First-principles data

cesium hexafluorobromate(V) (space group R-3m, no. 166), +1.5% axial strain in the [0001] direction by HSE => calculated band gap 5.27 eV
Ag5Ni3 (space group P2/m) by MACE-MPA-0 (machine-learned potential) (remark: without LO-TO splitting) => top optical phonon 225 cm⁻¹
Sc<sub>2</sub>Mg<sub>4</sub>N (space group I4/mmm, no. 139) by r²SCAN => volume 20.8 Å³ per atom
Sc5Co4Sb (space group P4/mmm) by HSE (remark: doubtful: it relaxed to a cell whose proportions differ from the given one's by over 8%) => energy of formation -0.53 eV per atom
C12H12Cl4AuN2 (space group P-1), pressurized to 0.5 GPa by r²SCAN+D3(BJ) => longest distance from C to its first shell of neighbours 1.444 Å, change in volume -2.919 %
lutetium oxide fluoride (space group R-3m, no. 166), same cell size and shape as TbOF by HSE => calculated band gap 6.51 eV
IrAsO<sub>4</sub> (space group C2/c, no. 15) by MACE-MPA-0 (machine-learned potential) => shear modulus (Hill average) 49.01 GPa, Young's modulus (Hill average) 127.2 GPa, Poisson's ratio (Hill average) 0.298, longitudinal speed of sound in a polycrystal 4.792 km/s, transverse speed of sound in a polycrystal 2.570 km/s, elastic Debye temperature 369.6 K
C<sub>16</sub>H<sub>12</sub>N<sub>8</sub>Se<sub>2</sub> (space group P-1, no. 2), at a pressure of 1.5 GPa by HSE06+D3 => calculated band gap 2.79 eV